Calculated properties

We ran r²SCAN on perovskite cadmium metastannate and found that its crystallographic density Dx is 7.65 g/cm3, its energy relative to the most stable decomposition products is 9 meV atom⁻¹ and its E_coh per atom is 4.21 eV atom⁻¹. When CdSnO3 (Pnma) is measured, the density is 7.615 g/cm³ (perovskite type, X-ray cell volume). When rock-salt zirconium monoarsenide is calculated with r2SCAN+rVV10, the crystallographic density Dx is 6.84 g/cm3, the energy relative to the most stable decomposition products is 63 meV atom⁻¹, the E_coh per atom is 5.81 eV atom⁻¹ and the Fermi-level density of states is 0.50 per eV per atom. When Li3PS4 [Pmn21] is calculated with r²SCAN, the crystallographic density Dx is 1.90 g/cm3, the energy relative to the most stable decomposition products is -27 meV atom⁻¹ and the E_coh per atom is 3.57 eV atom⁻¹. When hexagonal NaPd3Tl6 [P6/mmm, hexagonal] is calculated with r²SCAN, the crystallographic density Dx is 10.89 g/cm3, the E_coh per atom is 2.69 eV atom⁻¹ and the Fermi-level density of states is 0.408 per eV per atom. When trigonal Ca2H2(CN2) [P-3m1, trigonal] is calculated with r2SCAN+rVV10, the crystallographic density Dx is 2.11 g/cm3. When monoclinic B5Ge2Li5O20Ti3 [P2_1/m, monoclinic] is calculated with r²SCAN, the crystallographic density Dx is 3.51 g/cm3, the energy relative to the most stable decomposition products is 74 meV atom⁻¹ and the E_coh per atom is 5.92 eV atom⁻¹. When tetragonal B2C2Tm [I4/mcm, tetragonal] is calculated with r²SCAN, the crystallographic density Dx is 7.25 g/cm3 and the Fermi-level density of states is 0.155 per eV per atom. We ran r²SCAN on cubic B6Pa [Pm-3m, cubic] and found that its crystallographic density Dx is 7.32 g/cm3, its energy relative to the most stable decomposition products is 78 meV atom⁻¹, its E_coh per atom is 6.63 eV atom⁻¹ and its Fermi-level density of states is 0.30 per eV per atom. When monoclinic Ga2InS3 [Cm, monoclinic] is calculated with r²SCAN, the crystallographic density Dx is 4.02 g/cm3, the energy relative to the most stable decomposition products is 14 meV atom⁻¹ and the E_coh per atom is 3.56 eV atom⁻¹. When monoclinic Ba5O9Zr2 [P2/c, monoclinic] is calculated with r²SCAN, the crystallographic density Dx is 5.95 g/cm3, the energy relative to the most stable decomposition products is 24 meV atom⁻¹ and the E_coh per atom is 6.22 eV atom⁻¹. We ran r²SCAN on orthorhombic HLaSn [Cmcm, orthorhombic] and found that its crystallographic density Dx is 6.73 g/cm3, its energy relative to the most stable decomposition products is -47 meV atom⁻¹, its E_coh per atom is 4.01 eV atom⁻¹ and its Fermi-level density of states is 0.23 per eV per atom. When monoclinic As2BaHfO8 [C2/m, monoclinic] is calculated with r²SCAN, the crystallographic density Dx is 5.17 g/cm3, the energy relative to the most stable decomposition products is -20 meV atom⁻¹ and the E_coh per atom is 5.49 eV atom⁻¹. We ran r²SCAN on rhombohedral AlLi2Pd2 [R-3m, rhombohedral] and found that its crystallographic density Dx is 6.08 g/cm3, its energy relative to the most stable decomposition products is 35 meV atom⁻¹, its E_coh per atom is 3.60 eV atom⁻¹ and its Fermi-level density of states is 0.33 per eV per atom. When tetragonal palladium diphosphide (PdP2) [I-42d, tetragonal] is calculated with r²SCAN, the crystallographic density Dx is 5.55 g/cm3, the energy relative to the most stable decomposition products is 103 meV atom⁻¹, the E_coh per atom is 4.02 eV atom⁻¹ and the Fermi-level density of states is 0.09 per eV per atom. When PdP2 (NiP2 type, C2/c) is measured, the density is 5.631 g/cm³ (calculated from the unit cell). When BeAl2Po4 [I-4] is calculated with r2SCAN+rVV10, the crystallographic density Dx is 6.78 g/cm3, the energy relative to the most stable decomposition products is -6 meV atom⁻¹ and the E_coh per atom is 3.26 eV atom⁻¹. When triclinic Br2Te2Th [P-1, triclinic] is calculated with r2SCAN+D4, the crystallographic density Dx is 5.78 g/cm3. We ran r²SCAN on trigonal lithium hexathiohypodiphosphate (Li4P2S6) [P-31m, trigonal] and found that its crystallographic density Dx is 2.22 g/cm3, its energy relative to the most stable decomposition products is -41 meV atom⁻¹ and its E_coh per atom is 3.59 eV atom⁻¹. We ran r2SCAN+rVV10 on Li3TlTiSe4 [P-43m] and found that its crystallographic density Dx is 3.88 g/cm3, its energy relative to the most stable decomposition products is 67 meV atom⁻¹ and its E_coh per atom is 3.71 eV atom⁻¹. We ran GGA-PBEsol on orthorhombic AsF6Sb [Fdd2, orthorhombic] and found that its crystallographic density Dx is 3.84 g/cm3. When zircon-type scandium vanadate is calculated with r2SCAN+rVV10, the crystallographic density Dx is 3.81 g/cm3, the energy relative to the most stable decomposition products is -81 meV atom⁻¹ and the E_coh per atom is 6.61 eV atom⁻¹. When it is measured, the density is 3600 kg/m³. We ran r²SCAN on cubic Al2RhRu [Fm-3m, cubic] and found that its crystallographic density Dx is 8.13 g/cm3, its energy relative to the most stable decomposition products is -19 meV atom⁻¹, its E_coh per atom is 5.73 eV atom⁻¹ and its Fermi-level density of states is 0.25 per eV per atom. When orthorhombic B3CSc4 [Cmcm, orthorhombic] is calculated with r²SCAN, the crystallographic density Dx is 3.46 g/cm3, the energy relative to the most stable decomposition products is 74 meV atom⁻¹, the E_coh per atom is 5.94 eV atom⁻¹ and the Fermi-level density of states is 0.30 per eV per atom. We ran r2SCAN+rVV10 on monoclinic BaFS2Sb [Pc, monoclinic] and found that its crystallographic density Dx is 4.44 g/cm3, its energy relative to the most stable decomposition products is 17 meV atom⁻¹ and its E_coh per atom is 4.40 eV atom⁻¹. We ran r²SCAN on hexagonal Bi2Tl [P6/mmm, hexagonal] and found that its crystallographic density Dx is 10.77 g/cm3, its energy relative to the most stable decomposition products is 35 meV atom⁻¹, its E_coh per atom is 2.20 eV atom⁻¹ and its Fermi-level density of states is 0.47 per eV per atom.